Simulation summary

We ran DFT-PBEsol on a neutral O monovacancy (site 1 of 4) in ordered Ba0.5Sr0.5TiO3 [P4mm, No. 99] (30-atom supercell, referenced to the pure elements) and found that its formation energy is 5.34 eV.

When neutral antisite As on the Sb sublattice in GaIn2As2Sb [P3m1, No. 156] (24-atom supercell, referenced to the pure elements) is calculated with revPBE (remark: doubtful: it includes the strain energy of another functional's geometry), the formation energy is -0.68 eV.

We ran DFT-PBEsol on a neutral Si monovacancy (site 6 of 7) in Ge5Si7 [P3m1, No. 156] (Si-rich case, periodic cell with 36 atoms) and found that its formation energy is 2.11 eV.

We ran DFT (LDA) on a neutral O monovacancy in cubic antiperovskite lithium oxychloride (40-atom supercell, referenced to the pure elements) and found that its formation energy is 7.45 eV.

We ran DFT-r2SCAN on neutral antisite Ga on the Al sublattice in ordered Ga0.5Al0.5P0.5Sb0.5 [R3m, No. 160] (28-atom supercell, referenced to the pure elements) (remark: doubtful: it includes the strain energy of another functional's geometry) and found that its formation energy is 0.12 eV.

When a neutral Ta monovacancy (site 1 of 3) in Ta2ZrC3 [P2/m, No. 10] (24-atom supercell, referenced to the pure elements) is calculated with DFT-r2SCAN, the formation energy is 5.20 eV.

When a neutral S monovacancy (next to 4 Cd) in Cd3BeS2Se2 [P3m1, No. 156] (32-atom supercell, referenced to the pure elements) is calculated with SevenNet-l3i5 (machine-learned potential), the formation energy is 2.82 eV.

We ran r²SCAN+rVV10 on a neutral Br vacancy in Na4Cl3Br [Immm] (under -0.75% of biaxial strain in the (100) plane, 32-atom cell, from the pure elements) (remark: doubtful: it includes the strain energy of another functional's geometry) and found that its formation energy is 4.73 eV.

When neutral antisite Pt on the Ge sublattice in ordered TiPtGe0.5Si0.5 [P-4m2, No. 115] ((001) biaxial strain ε = -0.75%, 48-atom cell, relative to the pure elements) is calculated with DFT-PBE (remark: doubtful: it includes the strain energy of another functional's geometry), the formation energy is 2.39 eV.

When a neutral S monovacancy (site 3 of 3) in MoTaS3Se [P3m1, No. 156] (24-atom supercell, referenced to the pure elements) is calculated with r²SCAN+rVV10 (remark: doubtful: it includes the strain energy of another functional's geometry), the formation energy is 3.03 eV.

We ran PET-OMat-S+D3(BJ) (machine-learned potential) on neutral interstitial P in ordered Al0.5Ga0.5P0.25Sb0.75 [Amm2, No. 38] (32-atom supercell, referenced to the pure elements) and found that its formation energy is 1.39 eV.

We ran DFT-PBEsol on a neutral Cd monovacancy (next to 2 S and 4 Se) in ordered CdS0.5Se0.5 [P4/mmm, No. 123] (32-atom supercell, referenced to the pure elements) and found that its formation energy is 2.11 eV.